Compound & System & Theory & Remark & ε(0/-2) − E_VBM, a-Al₂O₃ [eV] & Separation between the amorphous Al₂O₃ conduction-band edge and the 0/-2 trap level, E_C − E_t [eV] & ε(0/-2) − E_VBM, a-SiO₂ [eV] & Separation between the amorphous SiO₂ conduction-band edge and the 0/-2 trap level, E_C − E_t [eV] \\
\hline
oxygen interstitial near the heterointerface of an amorphous Al₂O₃ film on amorphous SiO₂ & d = 5.5 Å from interface 2 into a-Al₂O₃, bonding: 1 O (q = +2), 2 Al (q = -2) & HSE & one site in one model; includes a wider rearrangement of the stack; the defect moves or rebonds away from this site; not converged with the cell's size; its depth differs with its charge; this method missed its lab check & 2.40 & 3.04 & 2.89 & 4.58 \\